With BEEF-vdW, we obtain for ordered Mg0.2Cd0.8Se (I-4m2) (remark: without LO-TO splitting) a top optical phonon of 290 cm-1.
Calculations on Mo3Ir (Pm-3n) (-1% uniaxial strain along [111]) with HSE12 (remark: without LO-TO splitting) yield a top optical phonon of 230 cm-1.
Calculations on ordered BaZr0.5Ti0.5N2 (P4mm) (+2.4% equibiaxial strain in (001), other strain components zero) with r2SCAN (remark: without LO-TO splitting) yield a top optical phonon of 775 cm-1.
Calculations on WMo2Cr intermetallic (F-43m) (-0.75% biaxial strain parallel to (001)) with LDA (remark: without LO-TO splitting) yield a top optical phonon of 268 cm-1.
Calculations on CuGePO (R3m) with HSE06 (remark: without LO-TO splitting) yield a top optical phonon of 724 cm-1.
With r2SCAN, we obtain for Ba2LaBiO6 (C2/m) (remark: without LO-TO splitting) a top optical phonon of 647 cm-1.
Calculations on wolframite-type scandium niobate (+3% equibiaxial strain in (001), other strain components zero) with PBEsol (remark: without LO-TO splitting) yield a top optical phonon of 759 cm-1.
Calculations on boron monoselenide (BSe) (Fmm2) with r²SCAN+D3(BJ) (remark: without LO-TO splitting) yield a top optical phonon of 1002 cm-1.
With HSE06, we obtain for europium manganese phosphide (EuMn2P2) (P-3m1) (remark: doubtful; without LO-TO splitting) a top optical phonon of 273 cm-1.
Calculations on SrInZn2Ga intermetallic (Imm2) with PET-OMAD-S (machine-learned potential) (remark: without LO-TO splitting) yield a top optical phonon of 207 cm-1.
Calculations on ordered BiSBr0.5I0.5 (Pmm2) (using the Lu2S2BrI cell parameters) with rVV10 (remark: without LO-TO splitting) yield a top optical phonon of 286 cm-1.
Calculations on TiNbCN (P4/mmm) with r2SCAN (remark: without LO-TO splitting) yield a top optical phonon of 581 cm-1.
Calculations on Cu3BiTe4 (C2/m) with PBEsol (remark: without LO-TO splitting) yield a top optical phonon of 214 cm-1.
With PBEsol, we obtain for ordered AuIn0.5Ga0.5O2 (Pnnm) (remark: without LO-TO splitting) a top optical phonon of 672 cm-1.
With PBEsol, we obtain for MoMn2Al intermetallic (Fm-3m) (-1.5% biaxial strain parallel to (001)) (remark: without LO-TO splitting) a top optical phonon of 377 cm-1.
With r2SCAN, we obtain for ordered PbZnS0.5Te1.5 (Pm) (remark: without LO-TO splitting) a top optical phonon of 263 cm-1.
Calculations on CuZn2Ge (P63/mmc) with SevenNet-l3i5 (machine-learned potential) (remark: without LO-TO splitting) yield a top optical phonon of 208 cm-1.
Calculations on YPt2Ag (I4/mmm) with PET-OMAD-S (machine-learned potential) (remark: without LO-TO splitting) yield a top optical phonon of 193 cm-1.
Calculations on tungsten ruthenium germanide (WRu3Ge4) (R3) with PBEsol (remark: without LO-TO splitting) yield a top optical phonon of 296 cm-1.
Calculations on ruthenium aluminum silicide (Ru2AlSi) (Fm-3m) (+0.5% uniaxial deformation along [110]) with PET-OMat-S (machine-learned potential) (remark: without LO-TO splitting) yield a top optical phonon of 343 cm-1.
Calculations on W8NbMo intermetallic (P-1) (-4.5% equibiaxial strain in (001), other strain components zero) with r2SCAN (remark: without LO-TO splitting) yield a top optical phonon of 311 cm-1.
Calculations on Nb4InC2S (P-6m2) with PBEsol (remark: without LO-TO splitting) yield a top optical phonon of 658 cm-1.
With r²SCAN+D4, we obtain for Li5NBr2 (Immm) (remark: without LO-TO splitting) a top optical phonon of 663 cm-1.
Calculations on Cu2AuIn intermetallic (P4/mmm) with r2SCAN (remark: without LO-TO splitting) yield a top optical phonon of 186 cm-1.